Simulation summary

Formula & Space group & System & Method & Remark & Result \\
\hline
Ca2Ir4LiSi3 & P-4m2 & - & TPSS & - & density of states within about 0.2 eV of the Fermi level 0.337 states/eV per atom \\
Ti3Ga4 & Immm & on the lattice of Zr3Ga4 & DFT-r2SCAN & - & density of states within about 0.2 eV of the Fermi level 0.646 states/eV per atom \\
MgHfNi4 & F-43m & - & DFT-r2SCAN & - & density of states within about 0.2 eV of the Fermi level 0.666 states/eV per atom \\
Co2Pd2Pt3 & Imm2 & - & DFT-HSE06 & - & density of states within about 0.2 eV of the Fermi level 0.445 states/eV per atom; spin polarisation near the Fermi level -44.94 %; largest spin moment on one atom 2.450 μB \\
TaOsAgO6 & P312 & (0001) in-plane biaxial strain of +2% & DFT-r2SCAN & - & density of states within about 0.2 eV of the Fermi level 0.241 states/eV per atom; spin polarisation near the Fermi level 99.62 %; largest spin moment on one atom 1.608 μB; mean in-plane stress, positive in tension 5.779 GPa \\
Mn4GaZn & Cmmm & using the Mn4GaAl cell parameters & DFT-PBEsol & - & density of states within about 0.2 eV of the Fermi level 0.884 states/eV per atom \\
S & Pm-3m & - & vdW-DF3-opt1 & - & density of states within about 0.2 eV of the Fermi level 0.460 states/eV per atom \\
CoMn3 & P4/nmm & - & DFT-HSE06 & doubtful: the cell isn't fully relaxed & density of states within about 0.2 eV of the Fermi level 0.337 states/eV per atom; spin polarisation near the Fermi level -20.45 %; largest spin moment on one atom 4.434 μB \\
Mo4CrMn3 & P4/mmm & +1% biaxial strain in the (001) plane & DFT-PBEsol & - & density of states within about 0.2 eV of the Fermi level 1.321 states/eV per atom; largest spin moment on one atom 0.000 μB; energy relative to the unstrained cell 3.152 meV/atom; mean in-plane stress, positive in tension 3.724 GPa \\
TiTe5 & Cmmm & - & PBEsol+SOC & doubtful & density of states within about 0.2 eV of the Fermi level 0.715 states/eV per atom \\
VSi & P213 & - & DFT-PBEsol & - & density of states within about 0.2 eV of the Fermi level 0.502 states/eV per atom \\
SrLi2Pt & Cmcm & - & DFT-r2SCAN & - & density of states within about 0.2 eV of the Fermi level 0.281 states/eV per atom \\